DFT results

Calculations on Ti6BAs2 [P-62m] with r2SCAN yield a reflectance dip wavelength of 460 nm and a reflectivity at the bottom of the spectral dip of 41 %.

With r2SCAN, we obtain for monoclinic ScZr5P6 [C2/m] a reflectance dip wavelength of 600 nm and a reflectivity at the bottom of the spectral dip of 34 %.

Calculations on tetragonal NiZnGe [P4/nmm] with r2SCAN yield a reflectance dip wavelength of 420 nm and a reflectivity at the bottom of the spectral dip of 39 %.

With r2SCAN, we obtain for tetragonal CaNiGe [P4/nmm] a reflectance dip wavelength of 440 nm and a reflectivity at the bottom of the spectral dip of 36 %.

With r2SCAN, we obtain for tetragonal BaMg4Zn4 [P4_2/nmc] a reflectance dip wavelength of 580 nm and a reflectivity at the bottom of the spectral dip of 65 %.

Calculations on tetragonal Sc3RhAu2 [P4/mmm] with r2SCAN yield a reflectance dip wavelength of 470 nm and a reflectivity at the bottom of the spectral dip of 26 %.

Calculations on Ba4Zn [Pm-3m] with r2SCAN yield a reflectance dip wavelength of 460 nm and a reflectivity at the bottom of the spectral dip of 46 %.

Calculations on tetragonal GdMg [P4/mmm] with r2SCAN yield a reflectance dip wavelength of 540 nm and a reflectivity at the bottom of the spectral dip of 44 %.

With r2SCAN, we obtain for cubic Tb4RhCd [F-43m] a reflectance dip wavelength of 610 nm and a reflectivity at the bottom of the spectral dip of 50 %.

Calculations on cubic MgNi2Al [Fm-3m] with r2SCAN yield a reflectance dip wavelength of 480 nm and a reflectivity at the bottom of the spectral dip of 40 %.

With r2SCAN, we obtain for CaLaY2S4 [P2/m] a reflectance dip wavelength of 400 nm and a reflectivity at the bottom of the spectral dip of 4 %.

Calculations on hexagonal AgNiSe2 [P6_3/mmc] with r2SCAN yield a reflectance dip wavelength of 690 nm and a reflectivity at the bottom of the spectral dip of 31 %.